crystal & symmetry & theory & remark & result \\
\hline
L12 Ag$_{3}$Au & Pm-3m, No. 221 & DFT (PBE) & doubtful: it includes the strain energy of another functional's geometry & energy relative to the R-3m structure -19.66 meV/atom \\
HgCuKI$_{4}$ & P222, No. 16 & MACE-MPA-0 (machine-learned potential) & - & formation energy -0.7 eV per atom \\